tetragonal Ti4NbRu5(1 1 0) surface (P4/mmm), 4.3 Å film by HSE06 => computed energy gap 0.00 eV
hexagonal Ti4RuAlN2(11-20) surface (P-6m2), 7.3 Å film by HSE06 => computed energy gap 0.00 eV
cubic Y2ZnAl (Fm-3m) by vdW-DF-C09 => computed energy gap 0.00 eV
monoclinic InGa3Al2P6 (C2) by N12-SX => computed energy gap 2.48 eV